Calculated properties

formula  space group  case  theory  remark  result  lab value
Y3InAlN5  Cm, monoclinic  -  DFT (r2SCAN)  -  ⟨dNN⟩ (Y site, 6-fold coordination) 2.434 Å  -
1T-hafnium disulfide  -  +2% uniaxial strain along [1-100], other dimensions held  PBE+D3(BJ)  -  computed minimum vertical band gap 1.710 eV  -
Y5Pb3  P6_3/mcm, hexagonal  -  DFT (r2SCAN)  -  lattice parameter a 9.030 Å; lattice parameter c 6.662 Å; mass per unit volume 7.526 g/cc; nearest-neighbor distance averaged over all atoms 3.136 Å; shortest Y–neighbor distance in the first coordination shell 3.101 Å; maximum distance from Y to its first-shell neighbors 3.969 Å  -
WMo6  Fmmm, orthorhombic  -3% biaxial strain in the (010) plane, other dimensions held  DFT-PBEsol  -  nearest-neighbor distance averaged over all atoms 2.631 Å; shortest W–neighbor distance in the first coordination shell 2.647 Å; maximum distance from W to its first-shell neighbors 2.687 Å  -
RuNi2Ga  Fm-3m, cubic  at 12 GPa  DFT-PBE  -  net magnetic moment μ 0.26 μB/atom  -
Mg2Pb3Se5  I4/mmm, tetragonal  -  optB88-vdW  -  directional harmonic mean hole mass ⟨1/mh*⟩⁻¹ 0.209 m0  -
Ba2ZrSnO6  P4/mmm, tetragonal  -  MACE-MPA-0+D3(BJ) (machine-learned potential)  -  average volume per atom 14.8 Å3/atom  -
In6AlP4As3  R3m, rhombohedral  +1% uniaxial strain along [0001]  DFT (LDA)  -  computed minimum vertical band gap 0.153 eV  -
ordered Hf0.75Zr0.25Mo2  R3m, rhombohedral  +1.6% biaxial strain in the (0001) plane  PET-OMAD-S (machine-learned potential)  -  average volume per atom 17.8 Å3/atom  -
RuWO5  Amm2, orthorhombic  +1.5% biaxial strain in the (010) plane  DFT-PBEsol  -  DOS near EF (about ±0.2 eV) 0.283 states/eV per atom; ΔE vs. the undeformed cell 8.815 meV per atom; average in-plane normal stress (+ tensile, − compressive) 7.466 GPa  -
Sn2CGe  P3m1, trigonal  -  DFT (LDA)  -  DOS near EF (about ±0.2 eV) 0.246 states/eV per atom  -
CdMnAsCl  R3m  +2% biaxial strain in the (10-10) plane, other dimensions held  PET-OMat-S (machine-learned potential)  not the ground state  ΔE vs. the undeformed cell 4.528 meV per atom; average in-plane normal stress (+ tensile, − compressive) 1.277 GPa  -
Sn2ZnO3  P4mm, tetragonal  -  rev-vdW-DF2  -  average volume per atom 17.5 Å3/atom  -
FeSi  F-43m  -  DFT-PBEsol  -  mass per unit volume 4.194 g/cc; nearest-neighbor distance averaged over all atoms 2.210 Å; lattice parameter a 5.103 Å; minimum distance from Fe to any other atom 2.210 Å  FeSi (cubic, P213): density = 6.1 g/cm³ (298 K)
Pb2SSe  P4/nmm  started as Pmn21  rev-vdW-DF2  -  average volume per atom 28.0 Å3/atom  -
Cs2AuInBr6  P4/mmm, tetragonal  -  SevenNet-l3i5 (machine-learned potential)  -  heat of formation -1.15 eV per atom  -